Simulation summary

trigonal Al2Mg2Po5 (space group P-3m1, No. 164), (0001)-oriented surface
functional: HSE06, as a correction to r2SCAN+rVV10
HSE06 ionisation potential (IP): 4.34 eV
EA (HSE06): 4.10 eV

Ba24CrSn7O40 (space group I-4)
functional: r2SCAN meta-GGA
remark: the magnetic order is undecided
largest local moment: 1.47 μB
magnetization: 0.02 T
energy change from FM to the most stable non-FM ordering: 0.0 meV per magnetic atom